P63/mmc C(0001) on Cmcm BaPdS2(110) by r2SCAN+rVV10 with HSE06 band edges (remark: this method failed a lab check: a barrier's change between two metals on one substrate) => electron barrier 0.507 eV, hole barrier 0.696 eV
W$_5$Si$_3$(110) (I4/mcm)/AlAs(110) (F$\bar{4}$3m) by r2SCAN+rVV10 with HSE06 band edges (remark: this method failed a lab check: a barrier's change between two metals on one substrate) => electron barrier 0.824 eV, hole barrier 1.16 eV
Ga(111) (Cmce)/NaAlF$_4$(010) (Cmcm) by r2SCAN+rVV10 with HSE06 band edges (remark: this method failed a lab check: a barrier's change between two metals on one substrate) => electron barrier 3.58 eV, hole barrier 5.71 eV
ZnTe(110)–Yb interface by r2SCAN with HSE06 band edges (remark: this method failed a lab check: a barrier's change between two contacts on one III–V crystal; this method failed a lab check: a barrier's change between two nitrides or other such compounds on Si or Ge) => electron barrier 0.431 eV, hole barrier 1.53 eV